Simulation summary

Q: What does SG4 give for tetragonal Sc2Zn2Al (P4/mbm) (remark: doubtful: it includes the strain energy of another functional's geometry)?
A: The formation energy is -0.38 eV per atom.

Q: What does DFT (LDA) give for Al(Ga) (site 3 of 3) in tetragonal InGa5Sb6 (P-4m2) (1 out of 10) (remark: doubtful: it includes the strain energy of another functional's geometry)?
A: The substitution energy is -0.07 eV.

Task: estimate the DFT-PBEsol result for a CuPt-ordered In2PAs(11-20) slab (8.5 Å slab).
Answer: surface energy 0.60 J/m²

Q: What does r2SCAN+D3(BJ)-ATM give for VSn2TaSe8 (P2/m)?
A: The density of states within about 0.4 eV of the Fermi level is 0.405 states/eV per atom, the spin polarisation near the Fermi level is 37.80 % and the largest spin moment on one atom is 1.508 μB.